{"compound": "Si(100)-(2×1):H with one H bonded to each Si of every dimer", "system": "band of the bend of SiH bonded to three Si (2 modes per cell) at the reacting site before the step Si-H* + Hf(NEtMe)4 → Si-NEtMe* + HfH(NEtMe)3, A_cell = 1.2 nm²", "method": "rev-vdW-DF2", "harmonic vibrational frequency (intensity-weighted average) [cm-1]": 592}
{"compound": "gaseous NbO2F⁻", "system": "doublet, anion of: fluorodioxoniobium", "method": "ωB97X-D3(BJ)", "harmonic vibrational frequency of mode 1 of 6 (ascending order) [cm-1]": 144, "harmonic vibrational frequency of mode 2 of 6 (ascending order) [cm-1]": 206, "harmonic vibrational frequency of mode 3 of 6 (ascending order) [cm-1]": 303, "harmonic vibrational frequency of mode 4 of 6 (ascending order) [cm-1]": 577, "harmonic vibrational frequency of mode 5 of 6 (ascending order) [cm-1]": 911, "harmonic vibrational frequency of mode 6 of 6 (ascending order) [cm-1]": 963}
{"compound": "4H-SiC", "system": "N at an interstitial site (Nᵢ), 4H polytype, charge +1, C1 but nearly Cs symmetry, local vibrational mode: the highest of 3, mainly a stretch of C-N", "method": "HSE06 at r2SCAN's lattice", "ν_harm [cm-1]": 1472}
{"compound": "monoclinic HfO2", "space_group": "P21/c", "system": "In on Hf's site next to S on O's site, charge +3, at a 4-fold site of O, C1 symmetry, local vibrational mode: the 2nd highest of 2, mainly a stretch of O-S", "method": "DFT (r2SCAN)", "remark": "its lab check passed, but had no case like this; may lie within the host's longitudinal optical band", "ν_harm [cm-1]": 830}
{"compound": "amorphous SiO₂ with 4.1 OH/nm²", "system": "band of the rock of SiH2 bonded to I and O (mixed with the skeletal bend at SiH2 bonded to I and O; twist of SiH2 bonded to I and O; one mode per cell) at the reacting site after the step O-H* + SiH2I2 → O-SiH2I* + HI, A_cell = 1.5 nm²", "method": "DFT (PBEsol)", "remark": "such values missed their lab check in r2SCAN+rVV10; one small patch, and a learned potential made the glass; the product may have lower forms", "ν̃_harm [cm-1]": 541}
{"compound": "pristine Ru(0001)", "system": "band of the scissor of CH2 bonded to C and S (one mode per cell) at the reacting site after the step EtSH → SEt* + H* (EtSH dissociates at a bond to H), A_cell = 1.0 nm²", "method": "rev-vdW-DF2", "remark": "such values missed their lab check in r2SCAN+rVV10; the product may have lower forms", "ν̃_harm [cm-1]": 1398}
{"compound": "ZnO", "system": "Cu-F pair (Cu(Zn)–F(O)), charge +1, Cs symmetry, local vibrational mode: the 2nd highest of 2, in a phonon gap", "method": "DFT (r2SCAN)", "remark": "its lab check passed, but had no case like this", "ν_harm [cm-1]": 289}
{"compound": "gaseous BeCl2", "system": "name: beryllium dichloride", "method": "ωB97X-D3(BJ)", "harmonic vibrational frequency of mode 1 of 4 (ascending order) [cm-1]": 238, "harmonic vibrational frequency of mode 2 of 4 (ascending order) [cm-1]": 242, "harmonic vibrational frequency of mode 3 of 4 (ascending order) [cm-1]": 398, "harmonic vibrational frequency of mode 4 of 4 (ascending order) [cm-1]": 1143}
{"compound": "MgO", "system": "H-H pair (Hᵢ–Hᵢ), charge 0, C3v symmetry, local vibrational mode: the 4th highest of 4, mainly a rattling of the whole H2 molecule", "method": "DFT (r2SCAN)", "remark": "the structure may be metastable in r2SCAN; the structure changed as it relaxed", "ν_harm [cm-1]": 1109, "ω_harm (H → D at both defect H sites) [cm-1]": 889, "harmonic vibrational wavenumber after ¹⁶O → ¹⁸O isotopic substitution of one O atom near the defect [cm-1]": 1097}
{"compound": "monoclinic Ga₂O₃", "system": "Sn-H pair (Sn(Ga)–Hᵢ), charge 0, at a 6-fold site of Ga, Cs symmetry, local vibrational mode: the highest of 3, an asymmetric Ga-H-Ga stretch", "method": "DFT (r2SCAN)", "ν_harm [cm-1]": 1680, "harmonic frequency with the defect's H replaced by D [cm-1]": 1207}
{"compound": "rutile SnO₂", "system": "C incorporated on the O sublattice (C(O)), charge +2, C1 symmetry, local vibrational mode: the 2nd highest of 3, mainly a stretch of O-C", "method": "HSE06 at r2SCAN's lattice", "remark": "its lab check passed, but had no case like this", "ν_harm [cm-1]": 1317}
{"compound": "β-Si3N4(0001) with 6.0 NH2 and 6.0 NH per nm²", "system": "band of the bend of NH bonded to two Si (mixed with the Si-N stretch of NH2 bonded to Hf and Si; the 3rd highest in wavenumber of 4 such; one mode per cell) at the reacting site before the step N-HfCl3* + NH3 → N-HfCl2(NH2)* + HCl (earlier: HfCl4 binds at N-H and loses Cl as HCl), 1.5 nm² cell", "method": "rev-vdW-DF2", "remark": "such values missed their lab check in r2SCAN+rVV10; less sure, as it couples to atoms that were held", "ν̃_harm [cm-1]": 757}
{"compound": "gaseous Rh(O)H⁻", "system": "doublet, anion of: hydridooxorhodium", "method": "ωB97X-D3(BJ)", "remark": "a ground state's spin is unsure", "harmonic vibrational frequency of mode 1 of 3 (ascending order) [cm-1]": 554, "harmonic vibrational frequency of mode 2 of 3 (ascending order) [cm-1]": 877, "harmonic vibrational frequency of mode 3 of 3 (ascending order) [cm-1]": 1890}
{"compound": "gaseous TeCl3⁺", "system": "singlet, cation of: tellurium trichloride", "method": "ωB97X-D3(BJ)", "harmonic vibrational frequency of mode 1 of 6 (ascending order) [cm-1]": 142, "harmonic vibrational frequency of mode 2 of 6 (ascending order) [cm-1]": 142, "harmonic vibrational frequency of mode 3 of 6 (ascending order) [cm-1]": 173, "harmonic vibrational frequency of mode 4 of 6 (ascending order) [cm-1]": 438, "harmonic vibrational frequency of mode 5 of 6 (ascending order) [cm-1]": 438, "harmonic vibrational frequency of mode 6 of 6 (ascending order) [cm-1]": 450}
{"compound": "InGaZnO₄", "space_group": "#10", "system": "N-H pair (N(O)–Hᵢ), Ga and Zn ordered in rows, charge 0, Cs symmetry, local vibrational mode: the 2nd highest of 3, a bend or wag of H across its bond to N", "method": "PBEsol at r2SCAN's lattice", "ν_harm [cm-1]": 955}
{"compound": "HfSiO4", "space_group": "I41/amd", "system": "N on O's site next to interstitial H, charge 0, C1 symmetry, local vibrational mode: the 3rd highest of 3, a bend or wag of H across its bond to N, in a phonon gap", "method": "DFT (r2SCAN)", "remark": "its lab check passed, but had no case like this", "ν_harm [cm-1]": 787, "harmonic vibrational frequency with the defect's ¹⁴N replaced by ¹⁵N [cm-1]": 784}